{"formula": "the reaction BN* → B* + N* on Ru(10-15)", "xc": "r²SCAN+rVV10//rev-vdW-DF2", "remark": "not checked against measurements", "reaction energy for separately adsorbed reactants and products [eV]": -0.01}
{"formula": "the reaction Si(CH3)(N(C(CH3)(NCH(CH3)2))(CH(CH3)2))* → iPr-amd* + SiCH3* on Co(0001)", "case": "iPr-amd: N,N'-diisopropylacetamidinate", "xc": "optB88-vdW//rev-vdW-DF2", "remark": "not checked against measurements", "reaction energy for separately adsorbed reactants and products [eV]": -0.16}